Simulation summary

| Crystal | Space group | Functional | Bulk elastic modulus [GPa] |
|---|---|---|---|
| Y4Si3 | I-43d, no. 220 | r2SCAN | 73 |
| CeHfNi2 | Amm2 | r2SCAN | 119 |
| Y4Al2N | I4/mmm, no. 139 | PBEsol | 70 |
| barium divanadate | P-1, no. 2 | r2SCAN | 47 |
| LaAg4In3(SeO4)8 | C2/m, no. 12 | r2SCAN | 36 |
| BiNi7S16 | R-3, no. 148 | r2SCAN | 86 |
| nickel orthotitanate | Cmmm, no. 65 | r2SCAN | 145 |
| YCd3 | Cmcm, no. 63 | r²SCAN+rVV10 | 67 |